Calculated properties

- MgSrSbBr (R-3m): r2SCAN+rVV10 calculated Eg (monolayer) 1.91 eV, calculated smallest direct gap of the isolated layer 2.49 eV, calculated Eg (monolayer, with SOC) 1.72 eV